Calculated properties

GeSiC₂ (P6̄m2) | rev-vdW-DF2 | lattice constant a 3.170 Å | lattice constant c 6.922 Å | density 3.439 g/cm³ | mean distance to the nearest neighbour 1.830 Å | shortest distance from Ge to its first shell of neighbours 1.830 Å | longest distance from Ge to its first shell of neighbours 1.830 Å
HfTi₃O₈ (P2/m), -1.2% biaxial strain parallel to (001) | PBE | lattice constant a 4.635 Å | lattice constant b 3.012 Å | lattice constant c 9.528 Å | density 5.619 g/cm³ | mean distance to the nearest neighbour 1.980 Å | shortest distance from Ti to its first shell of neighbours 1.967 Å
tetragonal bismuth(III) oxybromide, +0.8% biaxial strain parallel to (001) | PBE+D3(BJ) | lattice constant a 3.968 Å | lattice constant c 8.001 Å | density 8.038 g/cm³ | mean distance to the nearest neighbour 2.628 Å | shortest distance from Br to its first shell of neighbours 3.193 Å | longest distance from Br to its first shell of neighbours 4.029 Å; vs experiment: unstrained BiOBr (tetragonal, P4/nmm): a = 3.915, c = 8.076 Å, density 8.082 g/cm³ (288 K)
Co₃NiSi₈ (Cmmm), +3% axial strain in the [100] direction | PBE | lattice constant a 7.812 Å | lattice constant b 10.57 Å | lattice constant c 3.795 Å | density 4.876 g/cm³ | mean distance to the nearest neighbour 2.322 Å | shortest distance from Co to its first shell of neighbours 2.317 Å